Task: estimate the LAK on r2SCAN geometries result for an O atom (bonded to 2 In and 1 Ga; 2.71 Å from the defect) at an O vacancy holding two H (charge +2; as one H on metal and a hydroxyl; the missing O was bonded to 2 In and 1 Ga; nearest metals Ga at 1.7 Å, In at 2.0 Å, In at 2.4 Å, Ga at 3.3 Å and Zn at 3.8 Å) in amorphous InGaZnO4 of low density (4.75 g/cm³) (remark: such values missed their lab check; a learned potential made the glass).
Answer: ¹⁷O QCC (C_Q) 4.70 MHz

Task: estimate the HSE06 on r2SCAN geometries result for an O atom (bonded to 1 In and 2 Zn; 3.04 Å from the defect) at an O vacancy holding two H (charge 0; as two H on metals; the missing O was bonded to 3 In and 1 Zn; nearest metals Zn at 2.1 Å, In at 2.2 Å, In at 2.3 Å, In at 2.5 Å and Zn at 3.1 Å) in amorphous oxide with a metal composition of In:Ga:Zn = 4:2:3 (remark: such values missed their lab check; a learned potential made the glass).
Answer: ¹⁷O QCC (C_Q) 4.56 MHz

Task: estimate the DFT-r2SCAN result for an O atom (bonded to 1 Ga and 2 Zn; 3.06 Å from the defect) at an O vacancy holding two H (charge +2; as one H on metal and a hydroxyl; the missing O was bonded to 2 Ga and 2 Zn; nearest metals Ga at 1.8 Å, Zn at 2.6 Å, Zn at 2.9 Å, Ga at 3.0 Å and Zn at 3.1 Å) in amorphous gallium zinc oxide with an atomic Ga:Zn ratio of 1:1 (remark: such values missed their lab check; a learned potential made the glass).
Answer: ¹⁷O QCC (C_Q) 4.24 MHz and electric-field-gradient (EFG) asymmetry η 0.30

Q: What does LAK on r2SCAN geometries give for an O atom (bonded to 2 Ga and 1 Zn at 1.83 to 1.98 Å) in amorphous gallium zinc oxide with an atomic Ga:Zn ratio of 5:1 (non-defective cell, melt-quench realization 1) (remark: such values missed their lab check; a learned potential made the glass)?
A: The ¹⁷O QCC (C_Q) is 4.30 MHz.

Q: What does DFT-r2SCAN give for an O atom (bonded to 3 In and 1 Zn at 1.98 to 2.27 Å) in amorphous oxide with a metal composition of In:Ga:Zn = 3:1:1 (non-defective cell, melt-quench realization 4) (remark: such values missed their lab check; a learned potential made the glass)?
A: The ¹⁷O QCC (C_Q) is 1.77 MHz and the electric-field-gradient (EFG) asymmetry η is 0.79.

Q: What does DFT-r2SCAN give for an O atom (of a hydroxyl; neighbours Zn at 1.94 Å (which has 4 O), Zn at 2.10 Å (5 O), In at 2.21 Å (5 O); H at 1.060 Å; 1.06 Å from the defect) at interstitial H (charge -1; as a hydroxyl; nearest metals Zn at 2.1 Å, Zn at 2.3 Å, Ga at 2.3 Å, In at 2.7 Å and In at 3.0 Å) in amorphous oxide with a metal composition of In:Ga:Zn = 2:1:1 (remark: such values missed their lab check; a learned potential made the glass; it may ionize in a larger cell; metals trap two of the electrons, and in HSE06 such forms are almost never as stable as charge +1)?
A: The ¹⁷O QCC (C_Q) is 2.08 MHz and the electric-field-gradient (EFG) asymmetry η is 0.53.

Task: estimate the LAK on r2SCAN geometries result for an O atom (bonded to 3 In and 1 Zn; 3.18 Å from the defect) at interstitial H (charge +1; as a hydroxyl; nearest metals Ga at 2.4 Å, Zn at 2.6 Å, Zn at 2.8 Å, Ga at 2.8 Å and In at 3.0 Å) in amorphous oxide with a metal composition of In:Ga:Zn = 1:1:2 (remark: such values missed their lab check; a learned potential made the glass).
Answer: ¹⁷O QCC (C_Q) 2.51 MHz

Q: What does LAK on r2SCAN geometries give for an O atom (bonded to 2 In and 2 Zn; 3.76 Å from the defect) at an O vacancy holding two H (charge 0; as two H on metals; the missing O was bonded to 1 In, 1 Ga and 2 Zn; nearest metals Ga at 1.8 Å, Zn at 1.8 Å, Zn at 2.5 Å, In at 2.9 Å and Zn at 3.5 Å) in amorphous oxide with a metal composition of In:Ga:Zn = 1:3:6 (remark: such values missed their lab check; a learned potential made the glass; includes a lasting rearrangement of the glass)?
A: The ¹⁷O QCC (C_Q) is 2.18 MHz.

Q: What does LAK on r2SCAN geometries give for an O atom (bonded to 1 Ga and 2 Zn; 3.85 Å from the defect) at interstitial H (charge +1; as a hydroxyl; nearest metals Zn at 2.3 Å, Zn at 2.5 Å, In at 2.7 Å, Ga at 2.9 Å and Ga at 3.0 Å) in amorphous oxide with a metal composition of In:Ga:Zn = 2:2:1 (remark: such values missed their lab check; a learned potential made the glass; includes a lasting rearrangement of the glass)?
A: The ¹⁷O QCC (C_Q) is 2.48 MHz.

Q: What does HSE06 on r2SCAN geometries give for an O atom (bonded to 3 In and 1 Ga; 3.60 Å from the defect) at an O vacancy (charge +2; the missing O was bonded to 4 In; nearest metals In at 2.3 Å, In at 2.3 Å, In at 2.5 Å, In at 2.6 Å and Ga at 3.7 Å) in amorphous In-Ga-Zn oxide (In:Ga:Zn = 4:1:1) (remark: such values missed their lab check; a learned potential made the glass)?
A: The ¹⁷O QCC (C_Q) is 3.08 MHz.

Q: What does LAK on r2SCAN geometries give for an O atom (bonded to 1 In and 3 Ga at 1.85 to 2.61 Å) in amorphous oxide with a metal composition of In:Ga:Zn = 1:2:1 (non-defective cell, melt-quench realization 1) (remark: such values missed their lab check; a learned potential made the glass)?
A: The ¹⁷O QCC (C_Q) is 4.19 MHz.

Q: What does LAK on r2SCAN geometries give for an O atom (bonded to 4 In; 2.55 Å from the defect) at an O vacancy (charge +2; the missing O was bonded to 2 In and 1 Ga; nearest metals In at 2.2 Å, In at 2.5 Å, Ga at 3.0 Å, Ga at 3.1 Å and In at 3.3 Å) in amorphous oxide with a metal composition of In:Ga:Zn = 3:1:2 (remark: such values missed their lab check; a learned potential made the glass; includes a lasting rearrangement of the glass)?
A: The ¹⁷O QCC (C_Q) is -3.24 MHz.

Task: estimate the DFT-r2SCAN result for an O atom (bonded to 1 In and 3 Zn; 3.31 Å from the defect) at an O vacancy holding two H (charge +2; as one H on metal and a hydroxyl; the missing O was bonded to 3 In; nearest metals In at 2.1 Å, In at 2.2 Å, In at 2.9 Å, Zn at 3.5 Å and In at 3.6 Å) in amorphous indium zinc oxide with an atomic In:Zn ratio of 1:5 (remark: such values missed their lab check; a learned potential made the glass).
Answer: ¹⁷O QCC (C_Q) 3.49 MHz and electric-field-gradient (EFG) asymmetry η 0.38

Task: estimate the DFT-r2SCAN result for an O atom (bonded to 2 In and 2 Zn; 3.40 Å from the defect) at interstitial H (charge +1; as a hydroxyl; nearest metals Zn at 2.2 Å, Ga at 2.5 Å, In at 2.7 Å, In at 2.7 Å and In at 2.7 Å) in amorphous oxide with a metal composition of In:Ga:Zn = 5:1:3 (remark: such values missed their lab check; a learned potential made the glass; the structure isn't a minimum in HSE06; the sign means little, as η is near 1).
Answer: ¹⁷O QCC (C_Q) 2.15 MHz and electric-field-gradient (EFG) asymmetry η 0.94

Q: What does r2SCAN with semicore states give for an O atom (bonded to 1 In and 2 Ga at 1.90 to 2.14 Å) in amorphous indium gallium oxide with an atomic In:Ga ratio of 1:5 (non-defective cell, melt-quench realization 1) (remark: such values missed their lab check; a learned potential made the glass)?
A: The ¹⁷O QCC (C_Q) is 4.10 MHz.

Q: What does LAK on r2SCAN geometries give for an O atom (bonded to 4 In; 3.02 Å from the defect) at an O vacancy holding two H (charge 0; as two H on metals; the missing O was bonded to 4 In; nearest metals In at 2.1 Å, In at 2.4 Å, In at 2.7 Å, In at 2.8 Å and In at 3.5 Å) in glassy In2O3 (remark: such values missed their lab check; a learned potential made the glass; includes a lasting rearrangement of the glass)?
A: The ¹⁷O QCC (C_Q) is 1.63 MHz.